Calculated properties

formula	symmetry	system	theory	ionisation energy [eV]
tetradymite-type Sb$_2$SeTe$_2$	#166	2D sheet, 1 layer thick	HSE	5.1
Ga$_3$Se$_2$S	-	2D sheet	SCAN	6.2
(11$\bar{2}$0)-oriented ordered CaSe$_{0.5}$Te$_{0.5}$ surface	#160	9.5 Å thick layer	HSE06@PBE	5.7
(11$\bar{2}$0)-oriented ordered In$_{0.5}$Ga$_{0.5}$N surface	#156	8.4 Å thick layer	PBE+D3(BJ)	5.3